compound; space group; system; functional; remark; result
Cu1 Pd1 Ti2; P4/mmm, No. 123; in the Sc2PdCu lattice; HSE06 hybrid DFT; -; "density of states N(E) averaged over approximately EF ± 0.2 eV 0.497 states/eV per atom; spin polarization near the Fermi level -19.51 %; maximum atom-resolved spin moment 1.207 μ_B"
Cu1 Mg1 P2 Y1; Cm, No. 8; -; HSE06 hybrid DFT; -; theoretical band-gap energy 0.9 eV
Al2 In3 Sb1 Te6; C2/m, No. 12; -; HSE06 hybrid DFT; -; volume 30 Å³ per atom
HfO2; P42/nmc; +4.5% uniaxial strain along [001]; r2SCAN meta-GGA; -; "strain energy per atom 17.74 meV atom⁻¹; uniaxial tensile stress (negative in compression) 11.06 GPa"
Si5 Sn1; P3m1, No. 156; -; DFT-LDA; without LO-TO splitting; highest Γ-point phonon frequency 494 1/cm
CdZnPb2Bi4; I-4; -; PET-OMAD-S (machine-learned potential); -; formation energy per atom 0.2 eV/atom
Co2 Ge2 Hf1 Zn1; P-3m1, No. 164; -; DFT (PBEsol); -; "density of states N(E) averaged over approximately EF ± 0.2 eV 0.731 states/eV per atom; G_VRH 60.09 GPa; polycrystalline Young's modulus (Hill) 160.9 GPa; C11 298.9 GPa; C12 130.8 GPa; C13 106.7 GPa"
N1 Nb2 Zr1; P4/nmm, No. 129; -; HSE06 hybrid DFT; -; frequency of the lowest Γ-point optical mode (negative values denote imaginary frequencies) 85.52 1/cm
sodium yttrium sulfide; P-3m1, No. 164; -; PET-OMAD-S (machine-learned potential); -; formation energy per atom -1.9 eV/atom
Al4 In1 N5; R-3m, No. 166; -; r2SCAN meta-GGA; -; effective mass of electrons 0.54 mₑ
Ga1 In1 Pd1 Ru1; Pmmm, No. 47; -; DFT (PBEsol); without LO-TO splitting; highest Γ-point phonon frequency 236 1/cm
Sr4TeS3; Pm-3m; -; vdW-DF3-opt1; -; formation energy per atom -2.2 eV/atom
Cd1 O16 W4 Zn3; P2, No. 3; +1% (100) biaxial strain; DFT (PBEsol); -; ε(0) 20
Al2 La2 Sr1; Cmmm, No. 65; -; vdW-DF-C09; -; formation energy per atom -0.2 eV/atom
H3 Li3 P2; Pm, No. 6; -; N12; -; volume 14 Å³ per atom
S1 Sn1 Te7 Zr3; P3m1, No. 156; -3.6% (0001) biaxial strain; r2SCAN+rVV10; -; "cell parameter a 3.834 Å; unit cell dimension c 27.32 Å; crystallographic density Dx 6.292 g/cc; average nearest-neighbour interatomic distance 2.832 Å; d_min(Sn–first shell) 2.889 Å; maximum distance from Sn to its first-shell neighbors 2.889 Å"